Calculated properties

FeCo6Ga5 in P-3m1, (01-12) surface; DFT (r2SCAN); surface energy 2.06 J/m2
(100)-oriented AlY3O surface in Pm-3m; r2SCAN+rVV10; surface energy 1.23 J/m2
Zr3TaN2 in Cmcm, (101) surface; DFT (r2SCAN); surface energy 2.09 J/m2
(100)-oriented AlCsO2 surface in Fd-3m; r2SCAN+rVV10; surface energy 1.36 J/m2